First-principles data

Cd2Si3Se8 (P-4), bands: hse06, direction: fastest, kelvin: 300, field: 100, length: 50 | ensemble Monte Carlo (on r²SCAN's valleys corrected by HSE06) | electron peak velocity v_peak 1.07 10⁷ cm/s | electric field to reach 90% of the maximum electron drift velocity 79 kV/cm | electron drift velocity at 100 kV/cm 1.04 10⁷ cm/s | mean electron energy ⟨E⟩ (F = 100 kV/cm) 0.136 eV | electron ⟨v⟩ over the first 50 nm travelled at F = 100 kV/cm 1.06 10⁷ cm/s | μe along the field (Monte Carlo) 190 cm² V⁻¹ s⁻¹
CuKTe (P63/mmc), bands: hse06, direction: fastest, kelvin: 300, field: 100, length: 50 | ensemble Monte Carlo (on r²SCAN's valleys corrected by HSE06) | electron peak velocity v_peak 1.03 10⁷ cm/s | electric field to reach 90% of the maximum electron drift velocity 14 kV/cm | field E_peak of maximum electron drift velocity 18 kV/cm | percentage fall in electron velocity from its maximum on doubling the field 35 % | electron drift velocity at 100 kV/cm 0.40 10⁷ cm/s | mean electron energy ⟨E⟩ (F = 100 kV/cm) 0.518 eV
SiSeS (I212121), bands: hse06, direction: fastest, kelvin: 300, field: 100, length: 50 | ensemble Monte Carlo (on r²SCAN's valleys corrected by HSE06) (remark: with couplings borrowed from higher states) | electron peak velocity v_peak 0.89 10⁷ cm/s | electric field to reach 90% of the maximum electron drift velocity 140 kV/cm | percentage fall in electron velocity from its maximum on doubling the field 16 % | electron drift velocity at 100 kV/cm 0.69 10⁷ cm/s | mean electron energy ⟨E⟩ (F = 100 kV/cm) 0.063 eV | electron ⟨v⟩ over the first 50 nm travelled at F = 100 kV/cm 0.67 10⁷ cm/s
ZnHgSe2 (I-42d), bands: hse06, direction: fastest, kelvin: 300, field: 100, length: 50 | ensemble Monte Carlo (on r²SCAN's valleys corrected by HSE06) | electron peak velocity v_peak 1.90 10⁷ cm/s | electric field to reach 90% of the maximum electron drift velocity 11 kV/cm | electron ⟨v⟩ over the first 50 nm travelled at F = 100 kV/cm 4.72 10⁷ cm/s | μe along the field (Monte Carlo) 1700 cm² V⁻¹ s⁻¹
Cd2YLiTe4 (P3m1), bands: hse06, direction: fastest, kelvin: 300, field: 100, length: 50, deformation: 0.5 | ensemble Monte Carlo (on r²SCAN's valleys corrected by HSE06, with an input set by hand) (remark: with an input chosen by hand, still rising where the simulation ends) | electron peak velocity v_peak 0.69 10⁷ cm/s
BeZnS2 (Pmc21), bands: hse06, direction: fastest, kelvin: 300, field: 100, length: 50 | ensemble Monte Carlo (on r²SCAN's valleys corrected by HSE06) (remark: with couplings borrowed from higher states) | electron peak velocity v_peak 1.28 10⁷ cm/s | electric field to reach 90% of the maximum electron drift velocity 120 kV/cm | percentage fall in electron velocity from its maximum on doubling the field 9 % | electron drift velocity at 100 kV/cm 1.09 10⁷ cm/s | mean electron energy ⟨E⟩ (F = 100 kV/cm) 0.075 eV | electron ⟨v⟩ over the first 50 nm travelled at F = 100 kV/cm 1.05 10⁷ cm/s
Zn3CdSe4 (I-42m), bands: hse06, direction: fastest, kelvin: 300, field: 100, length: 50 | ensemble Monte Carlo (on r²SCAN's valleys corrected by HSE06) | electron peak velocity v_peak 1.86 10⁷ cm/s | electric field to reach 90% of the maximum electron drift velocity 21 kV/cm | field E_peak of maximum electron drift velocity 27 kV/cm | percentage fall in electron velocity from its maximum on doubling the field 33 % | electron drift velocity at 100 kV/cm 0.86 10⁷ cm/s | mean electron energy ⟨E⟩ (F = 100 kV/cm) 1.361 eV
Al2BeSe4 (I-42m), bands: hse06, direction: fastest, kelvin: 300, field: 100, length: 50 | ensemble Monte Carlo (on r²SCAN's valleys corrected by HSE06) | electron peak velocity v_peak 1.27 10⁷ cm/s | electric field to reach 90% of the maximum electron drift velocity 97 kV/cm | percentage fall in electron velocity from its maximum on doubling the field 13 % | electron drift velocity at 100 kV/cm 1.16 10⁷ cm/s | mean electron energy ⟨E⟩ (F = 100 kV/cm) 0.099 eV | electron ⟨v⟩ over the first 50 nm travelled at F = 100 kV/cm 1.14 10⁷ cm/s
chalcopyrite BeSiAs2, bands: hse06, direction: fastest, kelvin: 300, field: 100, length: 50 | ensemble Monte Carlo (on r²SCAN's valleys corrected by HSE06) | electron peak velocity v_peak 1.12 10⁷ cm/s | electric field to reach 90% of the maximum electron drift velocity 46 kV/cm | percentage fall in electron velocity from its maximum on doubling the field 6 % | electron drift velocity at 100 kV/cm 1.12 10⁷ cm/s | mean electron energy ⟨E⟩ (F = 100 kV/cm) 0.162 eV | electron ⟨v⟩ over the first 50 nm travelled at F = 100 kV/cm 1.24 10⁷ cm/s
HgZn2Se3 (Cmc21), bands: hse06, direction: fastest, kelvin: 300, field: 100, length: 50 | ensemble Monte Carlo (on r²SCAN's valleys corrected by HSE06) | electron peak velocity v_peak 1.75 10⁷ cm/s | electric field to reach 90% of the maximum electron drift velocity 16 kV/cm | field E_peak of maximum electron drift velocity 21 kV/cm | percentage fall in electron velocity from its maximum on doubling the field 32 % | electron drift velocity at 100 kV/cm 0.72 10⁷ cm/s | mean electron energy ⟨E⟩ (F = 100 kV/cm) 1.113 eV
Mg2CdZnTe4 (Cm), bands: hse06, direction: fastest, kelvin: 300, field: 100, length: 50 | ensemble Monte Carlo (on r²SCAN's valleys corrected by HSE06) | electron peak velocity v_peak 1.62 10⁷ cm/s | electric field to reach 90% of the maximum electron drift velocity 21 kV/cm | field E_peak of maximum electron drift velocity 29 kV/cm | percentage fall in electron velocity from its maximum on doubling the field 28 % | electron drift velocity at 100 kV/cm 0.84 10⁷ cm/s | mean electron energy ⟨E⟩ (F = 100 kV/cm) 0.866 eV
CuPt-type GaInP2, bands: hse06, direction: fastest, kelvin: 300, field: 20, length: 50 | ensemble Monte Carlo (on r²SCAN's valleys corrected by HSE06) | electron peak velocity v_peak 2.21 10⁷ cm/s | electric field to reach 90% of the maximum electron drift velocity 11 kV/cm | field E_peak of maximum electron drift velocity 16 kV/cm | percentage fall in electron velocity from its maximum on doubling the field 26 % | electron drift velocity at 20 kV/cm 2.10 10⁷ cm/s | mean electron energy ⟨E⟩ (F = 20 kV/cm) 0.263 eV
In4Mg2Se3S5 (Cm) | ensemble Monte Carlo (on r²SCAN's valleys corrected by HSE06) | electron peak velocity v_peak 1.16 10⁷ cm/s | electric field to reach 90% of the maximum electron drift velocity 120 kV/cm | μe along the field (Monte Carlo) 130 cm² V⁻¹ s⁻¹ | mean electron energy ⟨E⟩ (F = 100 kV/cm) 0.089 eV | electron ⟨v⟩ over the first 50 nm travelled at F = 100 kV/cm 0.88 10⁷ cm/s | electron drift velocity at 100 kV/cm 0.93 10⁷ cm/s
BeSiS3 (I-42d), bands: hse06, direction: fastest, kelvin: 300, field: 20, length: 50 | ensemble Monte Carlo (on r²SCAN's valleys corrected by HSE06) | electron peak velocity v_peak 1.01 10⁷ cm/s | electric field to reach 90% of the maximum electron drift velocity 66 kV/cm | percentage fall in electron velocity from its maximum on doubling the field 12 % | electron drift velocity at 20 kV/cm 0.53 10⁷ cm/s | mean electron energy ⟨E⟩ (F = 20 kV/cm) 0.057 eV | electron ⟨v⟩ over the first 50 nm travelled at F = 20 kV/cm 0.45 10⁷ cm/s
CdHgS2 (P-4m2), bands: hse06, direction: fastest, kelvin: 300, field: 100, length: 50 | ensemble Monte Carlo (on r²SCAN's valleys corrected by HSE06) | electron peak velocity v_peak 2.10 10⁷ cm/s | electric field to reach 90% of the maximum electron drift velocity 28 kV/cm | electron ⟨v⟩ over the first 50 nm travelled at F = 100 kV/cm 3.40 10⁷ cm/s | μe along the field (Monte Carlo) 800 cm² V⁻¹ s⁻¹
CdI (R3m), bands: hse06, direction: fastest, kelvin: 300, field: 100, length: 50, screening: 0.0362 | ensemble Monte Carlo (on r²SCAN's valleys corrected by HSE06, with an input set by hand) (remark: with an input chosen by hand) | electron peak velocity v_peak 0.51 10⁷ cm/s | electric field to reach 90% of the maximum electron drift velocity 14 kV/cm | field E_peak of maximum electron drift velocity 20 kV/cm | percentage fall in electron velocity from its maximum on doubling the field 26 % | electron drift velocity at 100 kV/cm 0.26 10⁷ cm/s | mean electron energy ⟨E⟩ (F = 100 kV/cm) 0.453 eV
InAgGeSe4 (I-4), bands: hse06, direction: fastest, kelvin: 300, field: 100, length: 50 | ensemble Monte Carlo (on r²SCAN's valleys corrected by HSE06) | electron peak velocity v_peak 1.39 10⁷ cm/s | electric field to reach 90% of the maximum electron drift velocity 16 kV/cm | field E_peak of maximum electron drift velocity 21 kV/cm | percentage fall in electron velocity from its maximum on doubling the field 34 % | electron drift velocity at 100 kV/cm 0.50 10⁷ cm/s | mean electron energy ⟨E⟩ (F = 100 kV/cm) 0.666 eV
Zn3Hg2S5 (C2), bands: hse06, direction: fastest, kelvin: 300, field: 100, length: 50 | ensemble Monte Carlo (on r²SCAN's valleys corrected by HSE06) | electron peak velocity v_peak 1.88 10⁷ cm/s | electric field to reach 90% of the maximum electron drift velocity 42 kV/cm | field E_peak of maximum electron drift velocity 56 kV/cm | percentage fall in electron velocity from its maximum on doubling the field 32 % | electron drift velocity at 100 kV/cm 1.38 10⁷ cm/s | mean electron energy ⟨E⟩ (F = 100 kV/cm) 0.908 eV